Computed values

PBEsol run on Ag at the coincidence interface of Cu(111) with Ti-terminated TiN(111), one solute atom per 0.66 nm², matched at 4:3 surface cells, rotated by 30°, TiN strained by -2.4% and -2.4% (remark: the same calculation in r2SCAN missed its lab check; an idealized interface, with no sites tried inside the TiN; the conductor would break within itself first) finished: Rice-Wang change in the work of separation per solute atom (negative if embrittling) (solute on the Cu fracture surface) = -0.50 eV
RPBE run on C at the Σ27(115)[11̄0] STGB in fcc Cu, solute concentration at the boundary of 1 atom/1.00 nm² (remark: only its sign in r2SCAN was checked against measurements; the fracture surfaces are metastable) finished: Rice-Wang change in the work of separation per solute atom (negative if embrittling) (solute at its most stable site on either fracture surface) = -0.47 eV
RPBE run on interfacial Ni in the Ru(0001)/Ti-TiN(111) coincidence interface (Ti-terminated TiN), 1 solute per 1.01 nm², 16:13 surface unit cell match, twist angle 13.9°, TiN strain 0.3% and 0.3% (remark: the same calculation in r2SCAN missed its lab check; an idealized interface, with no sites tried inside the TiN; the conductor would break within itself first) finished: Rice-Wang change in the work of separation per solute atom (negative if embrittling) (solute on the Ru fracture surface) = 0.11 eV
r2SCAN run on S at the coincidence interface of Ru(0001) with β-Si3N4(0001), one solute atom per 1.58 nm², matched at 25:3 surface cells, rotated by 30°, Si3N4 strained by 2.6% and 2.6% (remark: this method missed its lab check; an idealized interface, with no sites tried inside the Si3N4; includes a transfer of charge that parted faces wouldn't have) finished: Rice-Wang change in the work of separation per solute atom (negative if embrittling) (solute on the Si3N4 fracture surface) = 0.33 eV, change in the work of separation per area (solute on the Si3N4 fracture surface) = 0.03 J/m²